Calculated properties

C3GeSi4 (space group #215) by DFT (PBEsol) (remark: doubtful) => mean density of states in a window of roughly ±0.4 eV centred on EF 0.112 states/eV per atom
Hf3N4Nb (space group #221), Zr_Hf, 16.7% Zr substitution by DFT-LDA => mean density of states in a window of roughly ±0.4 eV centred on EF 0.384 states/eV per atom
Os (space group P63/mmc), Ir substituting for Os, 1 in 36 by r2SCAN meta-GGA => mean density of states in a window of roughly ±0.4 eV centred on EF 0.565 states/eV per atom
Co2HfSi2 (space group I4/mmm), Ge substituting for Si, 1 in 10 by RPBE => mean density of states in a window of roughly ±0.4 eV centred on EF 0.544 states/eV per atom
Li2PdAl (space group F-43m), neutral Li vacancy (next to 4 Al and 4 Li), 64-atom cell by DFT (PBE) => mean density of states in a window of roughly ±0.4 eV centred on EF 0.384 states/eV per atom
AsPRb6 (space group #187) by DFT (PBE) => mean density of states in a window of roughly ±0.4 eV centred on EF 0.144 states/eV per atom
HfO4V (space group #65), In_Hf, substituted fraction x = 1/4 by DFT (PBE) => mean density of states in a window of roughly ±0.4 eV centred on EF 0.303 states/eV per atom, spin polarisation in the vicinity of the Fermi level 96.31 %, cell spin magnetic moment 2.999 Bohr magnetons, maximum atom-resolved spin moment 0.931 Bohr magnetons
Al2ILa2 (space group #194), I_i^{×}, 40-atom supercell by DFT (PBEsol) => mean density of states in a window of roughly ±0.4 eV centred on EF 0.525 states/eV per atom
ZrTiO2 (space group P321) by DFT (PBEsol) => mean density of states in a window of roughly ±0.4 eV centred on EF 0.180 states/eV per atom
MoSe4Ta (space group #187), Mo_Ta^{×}, 24-atom supercell by rev-vdW-DF2 (remark: doubtful) => mean density of states in a window of roughly ±0.4 eV centred on EF 0.312 states/eV per atom
SrPbHfRuO6 (space group Pmmm) by DFT-LDA => mean density of states in a window of roughly ±0.4 eV centred on EF 0.438 states/eV per atom, maximum atom-resolved spin moment 0.000 Bohr magnetons
NiRuSi4 (space group #123) by r2SCAN meta-GGA => mean density of states in a window of roughly ±0.4 eV centred on EF 0.298 states/eV per atom